crystal; system; functional; remark; result
non-crystalline Al₂O₃ with 7.2 surface OH groups per square nanometer; "reaction MoOF4 → MoOF3* + F* at a full inhibitor layer of bis(dimethylamino)dimethylsilane (bound by SiMe2(NMe2)2 + H* → SiC4H12N* + C2H7N; 1.8 per nm²), 1.11 nm² cell, gas at 10 Pa"; transition-state theory on optB88-vdW//r2SCAN+rVV10; "not checked against measurements; from a constrained structure, not a true saddle; one patch of a glass that a learned potential made; the slab has a lower form; the top may be a constrained point on the way into the layer; with estimated vibrations"; log10(k/s⁻¹) from the adsorbed state at 400 °C 5.4
clean C54-TiSi₂(001) surface; "reaction Hf(NMe2)4 → C8H23HfN4* + H* (by C-H scission; Hf(NMe2)4 = tetrakis(dimethylamido)hafnium) at a full inhibitor layer of butylphosphonic acid (bound by BuPO3H2 → PC4H10O3* + H*; 3.8 per nm²), 1.57 nm² cell, gas at 10 Pa"; transition-state theory on optB88-vdW//r2SCAN+rVV10; "not checked against measurements; an unconfirmed saddle; the slab has a lower form; with estimated vibrations"; log10(k/s⁻¹) from the adsorbed state at 250 °C -7.2
bare Ru(0001); "reaction tBuCOOH → C5H9O2* + H* (by C-H scission; tBuCOOH = pivalic acid), 1.01 nm² cell, gas at 10 Pa"; transition-state theory on optB88-vdW//r2SCAN+rVV10; "r2SCAN+rVV10 missed its lab check on sticking probabilities; with estimated vibrations"; log10(k/s⁻¹) from the adsorbed state at 250 °C 4.3
non-crystalline TiO₂ with 4.1 surface OH groups per square nanometer; "reaction O-H* + MoCl5 → O-MoCl4* + HCl at a full inhibitor layer of butanethiol (bound by BuSH + OH* → C4H9S* + H2O; 2.7 per nm²), less one molecule per cell,, 1.46 nm² cell, gas at 10 Pa"; transition-state theory on HSE06-D3(BJ)//r2SCAN+rVV10; "not checked against measurements; from a constrained structure, not a true saddle; one patch of a glass that a learned potential made; the true top may be higher; with estimated vibrations"; log10(k/s⁻¹) from the adsorbed state at 400 °C 1.8
non-crystalline SiO₂ with 4.1 surface OH groups per square nanometer; "reaction O-H* + AlMe2(OiPr) → O-AlMe(OiPr)* + CH4 (AlMe2(OiPr) = isopropoxodimethylaluminium) at a full inhibitor layer of bis(dimethylamino)dimethylsilane (bound by SiMe2(NMe2)2 + H* → SiC4H12N* + C2H7N; 2.1 per nm²), 1.45 nm² cell, gas at 10 Pa"; transition-state theory on HSE06-D3(BJ)//r2SCAN+rVV10; "not checked against measurements; one patch of a glass that a learned potential made; the slab has a lower form; with estimated vibrations"; log10(k/s⁻¹) from the adsorbed state at 250 °C 1.5
bare Co(0001); "reaction Ru(EtCp)2 → Ru(EtCp)* + EtCp* (Ru(EtCp)2 = bis(ethylcyclopentadienyl)ruthenium) at a full inhibitor layer of bis(dimethylamino)dimethylsilane (bound by SiMe2(NMe2)2 → SiC6H17N2* + ½ H2; 0.7 per nm²), 1.47 nm² cell, gas at 10 Pa"; transition-state theory on rev-vdW-DF2//r2SCAN+rVV10; "not checked against measurements; from a constrained structure, not a true saddle; the inhibitors move aside, over an unknown barrier; with estimated vibrations"; log10(k/s⁻¹) from the adsorbed state at 250 °C 11.9
amorphous Ta2O5 with 4.7 OH per nm²; "reaction O-H* + MoO2Cl2 → O-MoOCl2(OH)* at a full inhibitor layer of acetic acid (bound by AcOH + OH* → C2H3O2* + H2O; 3.9 per nm²), less one molecule per cell,, 1.27 nm² cell, gas at 10 Pa"; transition-state theory on ωB97M-V//r2SCAN+rVV10; "not checked against measurements; from a constrained structure, not a true saddle; one patch of a glass that a learned potential made; the slab has a lower form; with estimated vibrations"; log10(k/s⁻¹) from the adsorbed state at 400 °C 0.2
H-capped silicon (100)-(2×1) surface, one H on each atom of the dimers; "reaction Hf(MeCp)2Me2 → Hf(MeCp)2Me* + Me* (opening one of the surface's Si-Si bonds; Hf(MeCp)2Me2 = dimethylbis(methylcyclopentadienyl)hafnium), 1.18 nm² cell, gas at 10 Pa"; transition-state theory on HSE06-D3(BJ)//r2SCAN+rVV10; "r2SCAN+rVV10 missed its lab check on sticking probabilities; a lower path may exist; a structure isn't fully relaxed; crowded by its periodic images; with estimated vibrations"; log10(k/s⁻¹) from the adsorbed state at 250 °C -5.7